Formula & Space group & Case & Functional & Remark & Result & measured \\
\hline
In$_{2}$GaAl$_{3}$N$_{6}$ & Cm, #8 & shear strain of +4.5% between the [100] and [010] directions & LAK & doubtful & reciprocal of the direction-averaged inverse hole effective mass 1.211 m₀ & - \\
Sc$_{2}$GaAlO$_{6}$ & R3, #146 & - & GGA-PBEsol & doubtful & reciprocal of the direction-averaged inverse hole effective mass 1.071 m₀ & - \\
PbZnSeTe & R3m, #160 & - & GGA-PBE & - & reciprocal of the direction-averaged inverse hole effective mass 0.600 m₀ & - \\
Zn$_{2}$TiGeO$_{6}$ & R3, #146 & - & GGA-PBE & doubtful & reciprocal of the direction-averaged inverse hole effective mass 1.269 m₀ & - \\
Pb2HfTiO6 & R3m & - & PBEsol+U & - & reciprocal of the direction-averaged inverse hole effective mass 0.633 m₀ & - \\
Mo$_{4}$SSe$_{7}$ & P3m1, #156 & biaxially strained by -1.6% in the (0001) plane & PBE+D3(BJ) & - & reciprocal of the direction-averaged inverse hole effective mass 1.318 m₀; total energy per atom referenced to zero strain 7.540 meV/atom; mean in-plane normal stress in the tension-positive convention -3.857 GPa & - \\
InBN$_{2}$ & R3m, #160 & - & r²SCAN & - & reciprocal of the direction-averaged inverse hole effective mass 0.362 m₀ & - \\
La$_{3}$Ti$_{2}$N$_{3}$O$_{4}$ & I-4m2, #119 & - & GGA-PBEsol & - & reciprocal of the direction-averaged inverse hole effective mass 0.572 m₀ & - \\
MgGeZn$_{2}$O$_{4}$ & P3m1, #156 & - & r²SCAN & - & reciprocal of the direction-averaged inverse hole effective mass 2.668 m₀ & - \\
In$_{3}$GaSe$_{3}$S & P3m1, #156 & - & LDA & doubtful: the gap is so narrow that the bands may be inverted & reciprocal of the direction-averaged inverse hole effective mass 0.096 m₀ & - \\
MgGeP2 & I-42d & - & r2SCAN+rVV10 & - & reciprocal of the direction-averaged inverse hole effective mass 0.295 m₀ & - \\
CdI$_{2}$ & P4$_{2}$/nmc, #137 & - & rVV10 & - & reciprocal of the direction-averaged inverse hole effective mass 0.597 m₀; polycrystalline shear modulus in the Voigt-Reuss-Hill approximation 6.09 GPa; aggregate Young's modulus Y (VRH) 16.29 GPa; second-order elastic constant C$_{11}$ 32.17 GPa; second-order elastic constant C$_{12}$ 6.74 GPa & CdI2 (CdI2 type, P-3m1): shear modulus 8.51 GPa (298 K, Hill average of single-crystal elastic constants, Brillouin scattering) \\